Relaxed structures from a DFT study of an adatom of As on free-standing monolayer 2H-MoS2

They can include metastable forms and reference structures, such as a clean host or a free molecule. Learned potentials proposed many of the starting structures, and made any amorphous part.

A slab (AsMo36S72, charge +2, net moment 1 μB), relaxed in r2SCAN+rVV10:
109
Lattice="19.0338 0 0 -9.5169 16.4837 0 0 0 19" pbc="T T F"
S 9.522 1.834 7.139
S 7.937 4.582 7.137
S 11.109 4.582 7.139
S 3.174 7.322 7.149
S 6.35 7.328 7.139
S 9.523 7.329 7.139
S 12.691 7.327 7.147
S 1.586 10.068 7.145
S 4.765 10.076 7.143
S -0.004 12.822 7.145
S 3.181 12.825 7.148
S -1.588 15.571 7.149
S 1.592 15.571 7.143
S 3.174 1.832 7.195
S 6.346 1.836 7.157
S 12.697 1.836 7.153
S 15.871 1.836 7.192
S -1.59 4.552 7.197
S 1.591 4.561 7.191
S 4.764 4.577 7.157
S 14.279 4.576 7.163
S -3.173 7.319 7.158
S -0.002 7.305 7.166
S -4.764 10.076 7.158
S -1.592 10.069 7.152
S 7.94 10.077 7.153
S 11.103 10.077 7.163
S -6.37 12.83 7.197
S -3.191 12.828 7.166
S 6.362 12.829 7.17
S 9.526 12.826 7.192
S -4.771 15.58 7.191
S 4.775 15.578 7.17
S 7.966 15.588 7.242
S 0.002 1.811 7.284
S -7.947 15.579 7.284
Mo 6.36 0.008 8.721
Mo 9.522 0.004 8.699
Mo 12.686 0.004 8.711
Mo 4.782 2.76 8.732
Mo 7.942 2.754 8.7
Mo 11.103 2.752 8.699
Mo 14.264 2.752 8.732
Mo 0.002 5.485 8.742
Mo 3.187 5.503 8.721
Mo 6.357 5.5 8.7
Mo 9.521 5.497 8.695
Mo 12.686 5.497 8.707
Mo 15.853 5.499 8.73
Mo -1.588 8.239 8.714
Mo 1.589 8.239 8.708
Mo 4.765 8.243 8.699
Mo 7.935 8.238 8.7
Mo 11.104 8.237 8.707
Mo 14.273 8.24 8.711
Mo -3.175 10.988 8.714
Mo 0 10.988 8.702
Mo 3.175 10.988 8.7
Mo 6.347 10.983 8.711
Mo 9.516 10.975 8.732
Mo 12.689 10.979 8.73
Mo -4.765 13.742 8.742
Mo -1.586 13.739 8.708
Mo 1.587 13.738 8.7
Mo 4.76 13.737 8.718
Mo 3.205 0.036 8.782
Mo 15.849 0.012 8.757
Mo 17.409 2.749 8.787
Mo 1.634 2.756 8.782
Mo 7.935 13.719 8.757
Mo 11.085 13.701 8.787
Mo 9.509 16.478 8.855
S 6.381 1.845 10.274
S 9.523 1.835 10.256
S 12.666 1.834 10.27
S 15.807 1.841 10.322
S 3.237 1.868 10.331
S -1.609 4.614 10.306
S 1.618 4.622 10.303
S 4.788 4.603 10.274
S 7.943 4.585 10.255
S 11.098 4.581 10.258
S 14.255 4.592 10.28
S -3.178 7.338 10.274
S 0.003 7.337 10.275
S 3.185 7.342 10.266
S 6.352 7.328 10.256
S 9.517 7.319 10.258
S 12.686 7.323 10.265
S 11.104 10.048 10.28
S -4.751 10.062 10.275
S -1.582 10.075 10.265
S 1.588 10.076 10.258
S 4.756 10.069 10.259
S 7.922 10.051 10.27
S -6.325 12.782 10.306
S -3.161 12.817 10.275
S 0.003 12.82 10.258
S 3.165 12.816 10.261
S 6.325 12.795 10.284
S 9.498 12.768 10.322
S 7.844 15.517 10.333
S -4.705 15.573 10.303
S -1.566 15.57 10.266
S 1.581 15.567 10.259
S 4.727 15.563 10.284
S 0.027 1.95 10.38
S -7.813 15.531 10.38
As 0.467 0.269 11.863

A slab (AsMo36S72, charge +2, net moment 3 μB), relaxed in r2SCAN+rVV10:
109
Lattice="19.0338 0 0 -9.5169 16.4837 0 0 0 19" pbc="T T F"
S -0.014 1.842 6.848
S 3.169 1.842 6.847
S 6.336 1.842 6.841
S 9.508 1.844 6.834
S 12.682 1.843 6.835
S 15.853 1.841 6.843
S -1.597 4.586 6.837
S 1.578 4.581 6.841
S 4.752 4.587 6.837
S 7.923 4.589 6.833
S 11.095 4.59 6.832
S 14.266 4.588 6.833
S -3.183 7.336 6.832
S -0.009 7.333 6.834
S 3.165 7.334 6.834
S 6.338 7.337 6.834
S 9.51 7.337 6.833
S 12.679 7.337 6.833
S -4.771 10.085 6.837
S -1.598 10.086 6.834
S 1.578 10.085 6.834
S 4.755 10.086 6.836
S 7.925 10.085 6.839
S 11.094 10.086 6.842
S -6.357 12.828 6.848
S -3.188 12.837 6.842
S -0.011 12.835 6.835
S 3.168 12.835 6.837
S 6.344 12.837 6.846
S 9.511 12.828 6.85
S -4.765 15.584 6.847
S -1.596 15.582 6.838
S 1.579 15.581 6.835
S 4.752 15.582 6.841
S -7.94 15.579 6.894
S 7.92 15.583 6.851
Mo 3.195 0.03 8.415
Mo 6.343 0.013 8.4
Mo 9.51 0.014 8.389
Mo 12.679 0.014 8.391
Mo 15.847 0.013 8.404
Mo 18.994 0.03 8.417
Mo 1.578 2.754 8.403
Mo 4.755 2.764 8.4
Mo 7.926 2.76 8.39
Mo 11.095 2.76 8.387
Mo 14.264 2.76 8.392
Mo 17.434 2.763 8.401
Mo -0.011 5.504 8.391
Mo 3.166 5.504 8.391
Mo 6.339 5.506 8.388
Mo 9.509 5.505 8.386
Mo 12.68 5.505 8.386
Mo 15.85 5.506 8.388
Mo 11.095 8.249 8.391
Mo -1.596 8.252 8.386
Mo 1.578 8.251 8.386
Mo 4.752 8.252 8.388
Mo 7.924 8.25 8.39
Mo 14.265 8.251 8.388
Mo -3.184 11 8.391
Mo -0.01 11.001 8.386
Mo 3.165 11.001 8.388
Mo 6.339 11 8.394
Mo 9.507 10.994 8.402
Mo 12.682 10.994 8.401
Mo 1.578 13.75 8.389
Mo 11.094 13.711 8.417
Mo -4.771 13.75 8.403
Mo -1.595 13.75 8.392
Mo 4.751 13.751 8.395
Mo 7.927 13.75 8.407
S 9.511 1.845 9.943
S 12.677 1.845 9.945
S -1.6 4.599 9.948
S 1.578 4.594 9.948
S 4.755 4.598 9.948
S 7.926 4.592 9.943
S 11.095 4.59 9.941
S 14.263 4.593 9.943
S -3.182 7.337 9.941
S -0.009 7.338 9.94
S 3.164 7.338 9.941
S 6.337 7.336 9.942
S 9.509 7.333 9.943
S 12.681 7.333 9.943
S -4.762 10.076 9.948
S -1.594 10.083 9.941
S 1.577 10.084 9.939
S 4.749 10.083 9.943
S -3.178 12.83 9.949
S -0.008 12.832 9.942
S 3.162 12.832 9.944
S -7.938 15.58 9.928
S -1.585 15.58 9.948
S 1.577 15.58 9.943
S 6.346 1.849 9.952
S -0.02 1.863 9.964
S 3.176 1.863 9.964
S 15.843 1.85 9.954
S 7.918 10.075 9.95
S 11.095 10.072 9.953
S -6.341 12.812 9.965
S 6.333 12.83 9.952
S 9.498 12.812 9.967
S -4.745 15.579 9.964
S 4.74 15.58 9.952
S 7.901 15.58 9.968
As -7.931 15.584 12.168

A slab (AsMo36S72, net moment 1 μB), relaxed in r2SCAN+rVV10:
109
Lattice="19.0338 0 0 -9.5169 16.4837 0 0 0 19" pbc="T T F"
S 0.004 1.837 6.882
S 3.172 1.831 6.888
S 6.345 1.831 6.886
S 9.517 1.831 6.885
S 12.689 1.832 6.884
S 15.86 1.844 6.871
S -1.585 4.579 6.889
S 1.587 4.581 6.887
S 4.759 4.579 6.886
S 7.931 4.578 6.885
S 11.104 4.579 6.884
S 14.276 4.582 6.885
S -3.171 7.327 6.888
S 0 7.326 6.889
S 3.171 7.326 6.887
S 6.344 7.325 6.884
S 9.518 7.325 6.884
S 12.691 7.326 6.886
S -4.757 10.073 6.888
S -1.586 10.073 6.89
S 1.585 10.073 6.889
S 4.755 10.07 6.884
S 7.932 10.072 6.882
S 11.107 10.071 6.884
S -6.343 12.821 6.889
S -3.172 12.82 6.89
S -0.001 12.82 6.889
S 3.171 12.82 6.887
S 6.333 12.811 6.871
S 9.53 12.811 6.868
S -7.923 15.568 6.883
S -4.756 15.567 6.888
S -1.586 15.566 6.888
S 1.583 15.566 6.885
S 4.747 15.565 6.876
S 7.935 15.572 6.902
Mo 0.022 0.015 8.445
Mo 6.346 0 8.444
Mo 9.517 0 8.442
Mo 12.686 -0.002 8.439
Mo 15.839 0.024 8.423
Mo 4.76 2.748 8.442
Mo 7.931 2.747 8.441
Mo 11.103 2.748 8.44
Mo 14.278 2.75 8.438
Mo 17.446 2.742 8.442
Mo 1.585 2.751 8.443
Mo -3.173 5.495 8.443
Mo 0.001 5.495 8.445
Mo 3.173 5.495 8.443
Mo 6.345 5.494 8.441
Mo 9.517 5.494 8.44
Mo 12.689 5.495 8.441
Mo -4.758 8.242 8.444
Mo -1.586 8.241 8.446
Mo 1.586 8.242 8.445
Mo 4.759 8.241 8.442
Mo 7.932 8.241 8.439
Mo 11.104 8.241 8.441
Mo -6.344 10.988 8.443
Mo -3.172 10.989 8.446
Mo 0 10.989 8.446
Mo 3.173 10.988 8.443
Mo 6.342 10.987 8.437
Mo 9.52 10.989 8.437
Mo -4.757 13.737 8.445
Mo -1.586 13.736 8.445
Mo 1.586 13.736 8.444
Mo 4.763 13.738 8.437
Mo 7.938 13.703 8.414
Mo 11.098 13.736 8.441
Mo -6.34 16.481 8.443
S 0.004 1.837 10.003
S 3.174 1.832 9.998
S 6.346 1.833 9.998
S 9.518 1.833 9.997
S 12.689 1.832 9.994
S 15.859 1.828 9.997
S -1.587 4.575 9.999
S 1.588 4.581 10
S 4.76 4.579 9.998
S 7.932 4.579 9.997
S 11.103 4.579 9.996
S 14.275 4.578 9.997
S -3.172 7.325 10
S 0 7.325 10.001
S 3.174 7.326 9.999
S 6.346 7.326 9.996
S 9.517 7.326 9.996
S 12.689 7.325 9.998
S -4.759 10.073 10
S -1.586 10.073 10.001
S 1.588 10.073 10.001
S 4.76 10.072 9.997
S 7.931 10.073 9.993
S 11.102 10.073 9.996
S -6.349 12.821 9.998
S -3.172 12.82 10.002
S 0.001 12.821 10.001
S 3.178 12.823 9.996
S 6.354 12.818 9.99
S 9.509 12.821 9.993
S -7.923 15.568 10.002
S -4.755 15.568 10.001
S -1.585 15.569 10
S 1.586 15.569 9.998
S 4.758 15.574 9.992
S 7.926 15.563 9.983
As 8.004 15.621 12.132

A slab (AsMo36S72, net moment 3 μB), relaxed in r2SCAN+rVV10:
109
Lattice="19.0338 0 0 -9.5169 16.4837 0 0 0 19" pbc="T T F"
S 0.001 1.831 6.433
S 3.173 1.831 6.434
S 6.345 1.83 6.435
S 9.517 1.83 6.435
S 12.69 1.831 6.434
S 15.862 1.832 6.433
S -1.586 4.579 6.434
S 1.587 4.578 6.434
S 4.759 4.578 6.434
S 7.931 4.578 6.434
S 11.103 4.578 6.434
S 14.275 4.578 6.434
S -3.172 7.326 6.434
S 0 7.326 6.434
S 3.173 7.326 6.434
S 6.345 7.325 6.434
S 9.517 7.325 6.434
S 12.689 7.326 6.434
S -4.758 10.073 6.435
S -1.586 10.073 6.435
S 1.586 10.073 6.435
S 4.759 10.073 6.435
S 7.931 10.072 6.434
S 11.103 10.072 6.435
S -6.344 12.82 6.435
S -3.172 12.82 6.436
S 0 12.82 6.435
S 3.173 12.82 6.435
S 6.345 12.82 6.434
S 9.517 12.819 6.434
S -7.931 15.567 6.434
S -4.758 15.567 6.435
S -1.586 15.567 6.436
S 1.587 15.567 6.435
S 4.759 15.568 6.434
S 7.932 15.568 6.433
Mo 0.001 0 7.991
Mo 3.173 0 7.99
Mo 6.345 -0.001 7.991
Mo 9.517 -0.001 7.991
Mo 12.69 0 7.99
Mo 15.862 0 7.989
Mo -1.586 2.747 7.989
Mo 1.587 2.747 7.989
Mo 4.759 2.747 7.99
Mo 7.931 2.746 7.991
Mo 11.104 2.746 7.99
Mo 14.276 2.747 7.99
Mo -3.172 5.494 7.99
Mo 0 5.494 7.99
Mo 3.173 5.494 7.99
Mo 6.345 5.494 7.99
Mo 9.517 5.494 7.99
Mo 12.689 5.494 7.99
Mo -4.758 8.241 7.991
Mo -1.586 8.241 7.99
Mo 1.586 8.241 7.99
Mo 4.759 8.241 7.99
Mo 7.931 8.241 7.99
Mo 11.103 8.241 7.99
Mo -6.345 10.988 7.991
Mo -3.172 10.989 7.991
Mo 0 10.989 7.991
Mo 3.173 10.989 7.991
Mo 6.345 10.988 7.99
Mo 9.517 10.988 7.99
Mo -7.931 13.735 7.99
Mo -4.759 13.736 7.991
Mo -1.586 13.736 7.992
Mo 1.587 13.736 7.991
Mo 4.759 13.736 7.99
Mo 7.931 13.736 7.989
S 0.001 1.832 9.545
S 3.173 1.831 9.547
S 6.345 1.831 9.547
S 9.518 1.831 9.547
S 12.69 1.831 9.546
S 15.862 1.831 9.546
S -1.586 4.578 9.545
S 1.587 4.578 9.546
S 4.759 4.578 9.546
S 7.931 4.578 9.546
S 11.103 4.578 9.546
S 14.276 4.578 9.546
S -3.172 7.325 9.546
S 0 7.325 9.546
S 3.173 7.325 9.546
S 6.345 7.325 9.546
S 9.517 7.325 9.546
S 12.689 7.325 9.546
S -4.759 10.073 9.547
S -1.586 10.073 9.547
S 1.587 10.073 9.546
S 4.759 10.073 9.546
S 7.931 10.072 9.546
S 11.103 10.072 9.546
S -6.345 12.82 9.547
S -3.172 12.82 9.547
S 0.001 12.82 9.547
S 3.173 12.82 9.546
S 6.345 12.82 9.546
S 9.517 12.82 9.547
S -7.93 15.567 9.545
S -4.758 15.567 9.547
S -1.586 15.567 9.547
S 1.587 15.567 9.547
S 4.76 15.568 9.546
S 7.931 15.567 9.545
As -9.515 16.477 12.567

A slab (AsMo36S72, charge +1, net moment 2 μB), relaxed in r2SCAN+rVV10:
109
Lattice="19.0338 0 0 -9.5169 16.4837 0 0 0 19" pbc="T T F"
S 0.008 1.835 6.862
S 3.176 1.833 6.861
S 6.346 1.833 6.854
S 9.516 1.832 6.853
S 12.687 1.832 6.86
S 15.855 1.835 6.862
S -1.586 4.573 6.861
S 1.59 4.579 6.857
S 4.761 4.578 6.854
S 7.931 4.578 6.852
S 11.101 4.578 6.853
S 14.273 4.579 6.856
S -3.173 7.324 6.854
S 0.001 7.324 6.854
S 3.174 7.325 6.854
S 6.346 7.324 6.854
S 9.516 7.324 6.853
S 12.688 7.325 6.853
S -4.76 10.073 6.854
S -1.586 10.073 6.853
S 1.588 10.073 6.854
S 4.76 10.07 6.857
S 7.931 10.069 6.86
S 11.102 10.07 6.857
S -6.347 12.822 6.861
S -3.173 12.822 6.854
S 0.002 12.822 6.854
S 3.176 12.823 6.86
S 6.345 12.812 6.861
S 9.518 12.811 6.862
S -7.923 15.571 6.862
S -4.756 15.57 6.857
S -1.586 15.569 6.854
S 1.585 15.57 6.857
S 4.753 15.572 6.862
S 7.932 15.567 6.901
Mo 0.035 0.019 8.427
Mo 3.181 0.001 8.42
Mo 6.347 0.002 8.411
Mo 9.515 0.002 8.411
Mo 12.682 0.001 8.419
Mo 15.829 0.019 8.426
Mo -1.585 2.743 8.421
Mo 4.763 2.749 8.413
Mo 7.931 2.748 8.41
Mo 11.1 2.749 8.412
Mo 1.593 2.753 8.42
Mo 14.27 2.753 8.419
Mo 0.002 5.494 8.413
Mo 3.176 5.495 8.412
Mo 6.346 5.493 8.41
Mo 9.516 5.493 8.41
Mo 12.686 5.495 8.411
Mo 15.86 5.494 8.413
Mo -4.759 8.241 8.41
Mo -1.586 8.24 8.409
Mo 1.587 8.241 8.41
Mo 4.76 8.238 8.411
Mo 7.931 8.236 8.413
Mo 11.102 8.238 8.411
Mo -3.172 10.989 8.409
Mo 0.001 10.989 8.409
Mo 3.174 10.988 8.413
Mo 6.342 10.981 8.419
Mo 9.52 10.98 8.419
Mo 12.688 10.987 8.413
Mo -7.933 13.737 8.42
Mo -4.757 13.738 8.413
Mo -1.586 13.737 8.41
Mo 1.586 13.738 8.413
Mo 4.762 13.738 8.419
Mo 7.931 13.697 8.426
S 7.93 15.566 9.923
S 0.012 1.85 9.981
S 3.184 1.837 9.974
S 6.349 1.833 9.968
S 9.514 1.833 9.968
S 12.679 1.837 9.973
S 15.851 1.849 9.98
S -1.586 4.582 9.97
S 1.592 4.587 9.971
S 4.763 4.581 9.968
S 7.931 4.578 9.966
S 11.1 4.58 9.968
S 14.27 4.587 9.97
S -3.172 7.327 9.967
S 0 7.327 9.967
S 3.173 7.326 9.967
S 6.345 7.321 9.968
S 9.517 7.321 9.968
S 12.689 7.325 9.967
S -4.757 10.072 9.967
S -1.586 10.073 9.965
S 1.585 10.072 9.967
S 4.754 10.065 9.971
S 7.931 10.061 9.973
S 11.108 10.063 9.971
S -6.341 12.818 9.97
S -3.17 12.819 9.967
S -0.001 12.82 9.967
S 3.17 12.819 9.97
S 6.335 12.802 9.98
S 9.528 12.802 9.981
S -7.909 15.567 9.981
S -4.748 15.567 9.971
S -1.585 15.568 9.967
S 1.577 15.568 9.971
S 4.739 15.567 9.98
As 7.92 15.563 12.148

A slab (AsMo36S72, charge +1), relaxed in r2SCAN+rVV10:
109
Lattice="19.0338 0 0 -9.5169 16.4837 0 0 0 19" pbc="T T F"
S 7.944 4.586 7.049
S -0.006 1.835 7.136
S 3.183 1.837 7.06
S 6.357 1.828 7.051
S 9.528 1.833 7.051
S 12.7 1.841 7.066
S 15.874 1.851 7.093
S -1.593 4.557 7.123
S 1.58 4.58 7.086
S 4.763 4.59 7.051
S 11.117 4.587 7.067
S 14.284 4.584 7.096
S -3.174 7.319 7.105
S -0.011 7.31 7.096
S 3.167 7.328 7.063
S 6.352 7.334 7.051
S 9.531 7.333 7.067
S 12.697 7.33 7.091
S -4.765 10.075 7.105
S -1.599 10.065 7.092
S 1.574 10.065 7.068
S 4.758 10.072 7.053
S 7.945 10.077 7.067
S 11.112 10.078 7.097
S -6.366 12.825 7.124
S -3.192 12.818 7.096
S -0.013 12.814 7.068
S 3.166 12.816 7.05
S 6.348 12.816 7.053
S 9.54 12.821 7.094
S -7.931 15.56 7.136
S -4.76 15.56 7.087
S -1.587 15.561 7.063
S 1.585 15.567 7.052
S 4.757 15.573 7.053
S 7.935 15.57 7.059
Mo 3.197 0.04 8.641
Mo 6.355 0.004 8.623
Mo 9.52 0.001 8.61
Mo 12.687 0 8.611
Mo 1.634 2.748 8.641
Mo 11.106 2.749 8.617
Mo 14.271 2.747 8.646
Mo 4.782 2.76 8.608
Mo 7.942 2.752 8.604
Mo 3.182 5.5 8.623
Mo 6.355 5.501 8.604
Mo 9.522 5.497 8.616
Mo 12.69 5.495 8.643
Mo 1.587 8.238 8.631
Mo 4.762 8.243 8.61
Mo 7.935 8.242 8.617
Mo 11.104 8.241 8.643
Mo -0.003 10.987 8.632
Mo 3.171 10.987 8.611
Mo 6.344 10.986 8.612
Mo 9.515 10.985 8.647
Mo -1.589 13.738 8.631
Mo 1.584 13.735 8.611
Mo 4.755 13.734 8.604
Mo 7.925 13.731 8.62
Mo 6.337 16.481 8.619
Mo 9.484 16.464 8.648
Mo 17.426 2.735 8.694
Mo 0.001 5.483 8.662
Mo 15.859 5.493 8.668
Mo -1.588 8.238 8.655
Mo 14.274 8.24 8.659
Mo -3.176 10.989 8.656
Mo 12.687 10.987 8.669
Mo -4.768 13.742 8.662
Mo 11.082 13.723 8.695
S 6.367 1.845 10.167
S 9.519 1.833 10.166
S 12.673 1.822 10.18
S 15.829 1.809 10.211
S 3.229 1.864 10.185
S -1.592 4.586 10.228
S 1.617 4.585 10.197
S 4.782 4.59 10.167
S 7.935 4.58 10.163
S 11.094 4.574 10.182
S 14.261 4.574 10.211
S -3.174 7.33 10.218
S 0.01 7.327 10.205
S 3.186 7.331 10.178
S 6.347 7.326 10.166
S 9.509 7.32 10.182
S 12.682 7.321 10.206
S -4.755 10.069 10.218
S -1.579 10.077 10.204
S 1.593 10.076 10.18
S 4.757 10.073 10.166
S 7.915 10.064 10.181
S 11.093 10.062 10.211
S -6.341 12.811 10.229
S -3.166 12.828 10.205
S 0.006 12.825 10.18
S 3.172 12.82 10.163
S 6.33 12.814 10.167
S 9.481 12.803 10.212
S 7.891 15.545 10.173
S -4.737 15.591 10.197
S -1.574 15.576 10.178
S 1.586 15.566 10.166
S 4.746 15.558 10.167
S 0.068 1.817 10.256
S -7.909 15.634 10.256
As 0.803 0.463 11.951

A slab (AsMo36S72, charge +1, net moment 2 μB), relaxed in HSE06:
109
Lattice="18.902 0 0 -9.451 16.3696 0 0 0 19" pbc="T T F"
S 6.301 1.82 6.845
S 9.451 1.82 6.845
S 1.578 4.547 6.85
S 4.727 4.547 6.845
S 7.876 4.547 6.843
S 11.025 4.547 6.845
S 14.174 4.547 6.85
S -3.151 7.273 6.845
S 0.001 7.273 6.845
S 3.152 7.275 6.845
S 6.302 7.274 6.845
S 9.45 7.274 6.845
S 12.6 7.275 6.845
S -4.727 10.004 6.845
S -1.575 10.003 6.844
S 1.577 10.004 6.845
S 4.727 10.001 6.85
S 11.025 10.002 6.85
S -3.152 12.733 6.846
S 0.002 12.733 6.845
S -4.724 15.462 6.85
S -1.575 15.461 6.845
S 1.574 15.462 6.85
S 0.006 1.82 6.86
S 3.152 1.82 6.854
S 12.6 1.82 6.854
S 15.745 1.82 6.861
S -1.575 4.541 6.854
S 7.876 10.002 6.854
S -6.305 12.735 6.854
S 3.155 12.735 6.854
S 6.303 12.726 6.86
S 9.449 12.726 6.86
S -7.871 15.465 6.86
S 4.721 15.465 6.86
S 7.876 15.46 6.904
Mo 0.033 0.019 8.421
Mo 3.159 0.001 8.406
Mo 6.303 0.002 8.395
Mo 9.449 0.002 8.395
Mo 12.593 0.001 8.406
Mo 15.719 0.019 8.421
Mo -1.575 2.726 8.409
Mo 1.581 2.735 8.406
Mo 4.73 2.731 8.397
Mo 7.876 2.729 8.393
Mo 11.022 2.73 8.397
Mo 14.171 2.735 8.406
Mo -3.152 5.457 8.397
Mo 0.002 5.457 8.397
Mo 3.153 5.458 8.395
Mo 6.302 5.456 8.393
Mo 9.45 5.456 8.393
Mo 12.598 5.458 8.395
Mo -4.726 8.184 8.393
Mo -1.575 8.184 8.392
Mo 1.576 8.184 8.393
Mo 4.726 8.182 8.395
Mo 7.876 8.18 8.396
Mo 11.026 8.182 8.395
Mo -6.301 10.911 8.397
Mo -3.151 10.913 8.392
Mo 0.001 10.913 8.392
Mo 3.151 10.911 8.397
Mo 6.297 10.905 8.405
Mo 9.454 10.905 8.405
Mo -7.877 13.642 8.408
Mo -4.724 13.643 8.397
Mo -1.575 13.642 8.393
Mo 1.574 13.643 8.397
Mo 4.727 13.642 8.408
Mo 7.876 13.604 8.42
S 6.305 1.821 9.943
S 9.447 1.821 9.943
S 4.729 4.55 9.943
S 7.876 4.547 9.941
S 11.022 4.55 9.943
S -1.575 4.554 9.948
S 1.581 4.558 9.948
S 14.171 4.558 9.947
S -3.15 7.278 9.942
S 0 7.278 9.942
S 3.15 7.275 9.942
S 6.3 7.271 9.943
S 9.451 7.271 9.943
S 12.601 7.275 9.942
S -4.723 10.002 9.942
S -1.575 10.003 9.94
S 1.573 10.002 9.942
S 4.719 9.993 9.947
S 11.033 9.993 9.947
S -6.295 12.728 9.948
S -3.148 12.731 9.942
S -0.002 12.731 9.942
S 3.144 12.728 9.948
S -4.713 15.46 9.948
S -1.575 15.46 9.942
S 1.563 15.46 9.947
S 7.876 15.46 9.916
S 0.012 1.842 9.961
S 3.162 1.826 9.951
S 12.589 1.826 9.951
S 15.74 1.842 9.961
S 7.876 9.99 9.95
S 6.287 12.71 9.961
S 9.465 12.71 9.961
S -7.85 15.459 9.961
S 4.7 15.459 9.961
As 7.875 15.46 12.157

A slab (AsMo36S72, net moment 1 μB), relaxed in HSE06:
109
Lattice="18.902 0 0 -9.451 16.3696 0 0 0 19" pbc="T T F"
S 0.003 1.823 6.883
S 3.15 1.818 6.887
S 6.301 1.818 6.884
S 9.451 1.819 6.883
S 12.601 1.819 6.882
S 15.75 1.83 6.872
S -1.574 4.547 6.888
S 1.575 4.549 6.886
S 4.725 4.547 6.884
S 7.876 4.547 6.883
S 11.027 4.548 6.883
S 14.177 4.55 6.884
S -3.149 7.276 6.887
S -0.001 7.275 6.888
S 3.149 7.275 6.885
S 6.3 7.275 6.882
S 9.452 7.275 6.882
S 12.603 7.276 6.884
S -4.724 10.004 6.886
S -1.575 10.003 6.888
S 1.574 10.003 6.887
S 4.722 10.001 6.883
S 7.876 10.003 6.881
S 11.03 10.002 6.883
S -6.3 12.733 6.887
S -3.15 12.731 6.888
S -0.001 12.731 6.887
S 3.149 12.731 6.885
S 6.29 12.723 6.872
S 9.462 12.724 6.869
S -7.87 15.461 6.884
S -4.723 15.459 6.886
S -1.576 15.459 6.886
S 1.572 15.459 6.883
S 4.714 15.457 6.875
S 7.881 15.465 6.901
Mo 0.02 0.014 8.439
Mo 6.302 0 8.433
Mo 9.45 0 8.432
Mo 12.598 -0.001 8.429
Mo 15.731 0.021 8.417
Mo 1.574 2.732 8.434
Mo 4.727 2.729 8.432
Mo 7.876 2.728 8.431
Mo 11.026 2.729 8.43
Mo 14.179 2.73 8.429
Mo 17.325 2.724 8.433
Mo -3.151 5.457 8.434
Mo 0.001 5.457 8.435
Mo 3.151 5.457 8.433
Mo 6.301 5.457 8.431
Mo 9.451 5.457 8.43
Mo 12.601 5.457 8.431
Mo -4.725 8.185 8.434
Mo -1.575 8.184 8.436
Mo 1.575 8.185 8.435
Mo 4.725 8.184 8.431
Mo 7.876 8.184 8.429
Mo 11.026 8.184 8.431
Mo -6.301 10.912 8.433
Mo -3.151 10.913 8.436
Mo 0 10.913 8.436
Mo 3.15 10.912 8.433
Mo 6.298 10.911 8.428
Mo 9.454 10.914 8.428
Mo -4.725 13.642 8.435
Mo -1.575 13.641 8.435
Mo 1.574 13.642 8.433
Mo 4.729 13.643 8.428
Mo 7.882 13.612 8.409
Mo 11.022 13.641 8.432
Mo -6.297 16.367 8.434
S 0.004 1.826 9.986
S 3.153 1.82 9.98
S 6.302 1.82 9.98
S 9.452 1.82 9.979
S 12.601 1.819 9.977
S 15.749 1.815 9.98
S -1.577 4.544 9.981
S 1.577 4.55 9.983
S 4.727 4.548 9.98
S 7.877 4.548 9.978
S 11.026 4.547 9.978
S 14.175 4.547 9.98
S -3.151 7.275 9.982
S 0 7.275 9.983
S 3.152 7.276 9.981
S 6.302 7.276 9.978
S 9.451 7.275 9.978
S 12.6 7.275 9.98
S -4.726 10.003 9.982
S -1.575 10.003 9.983
S 1.576 10.004 9.983
S 4.726 10.003 9.979
S 7.876 10.003 9.975
S 11.025 10.003 9.978
S -6.304 12.732 9.98
S -3.151 12.732 9.983
S 0.001 12.732 9.983
S 3.154 12.734 9.978
S 6.308 12.729 9.973
S 9.443 12.732 9.977
S -7.867 15.46 9.985
S -4.722 15.46 9.983
S -1.574 15.461 9.981
S 1.574 15.461 9.98
S 4.723 15.466 9.975
S 7.871 15.456 9.969
As 7.949 15.507 12.131
